perovskite SrZrO3 with 1 In for Zr and 1 Ta for Zr in 8 formula units, lowest arrangement found, stress-free, space group P-1, pseudocubic axes a ≤ b ≤ c by PBEsol on r2SCAN+rVV10 geometries (remark: not checked against measurements) => mean Sr Born charge Z* parallel to a 2.46 e, average Sr Born charge Z* parallel to b 2.51 e, average c-axis Born charge of strontium 2.54 e, mean Zr Born charge Z* parallel to a 5.89 e, average Zr Born charge Z* parallel to b 5.88 e, average c-axis Born charge of zirconium 5.92 e